According to B3LYP, As4Nb9S8 (No. 189) has a calculated band gap of 0.00 eV. According to r2SCAN+rVV10, CaGeNaSe2Te (No. 12) has a calculated band gap of 2.26 eV. At the hybrid DFT (HSE06) level, CrIrO48Sr6Ti5V11 (No. 1) shows a calculated band gap of 1.71 eV. According to hybrid DFT (HSE06), CuInS3Zr (No. 63) has a calculated band gap of 0.94 eV. According to hybrid DFT (HSE06), Ca2GeSr2Te2 (No. 43) has a calculated band gap of 1.55 eV. According to HSEsol, Al32Sn15Te16Zn (No. 81) has a calculated band gap of 0.33 eV. According to DFT (r2SCAN), InPt2Sb (No. 187) has a calculated band gap of 0.00 eV. At the HSEsol level, BaMg16Zn15Te32 (P-42m) shows a calculated band gap of 2.38 eV.